LaTiPd2Zn [I-4m2]; hybrid DFT (HSE06); volume: 19.9 Å³ per atom